Simulation summary

V5Ge (Cmmm)
functional: hybrid DFT (HSE06)
atomic volume: 13 Å^3/atom

orthorhombic Zr<sub>2</sub>TeSe (Imma)
functional: HSE06+D3(BJ)
atomic volume: 21 Å^3/atom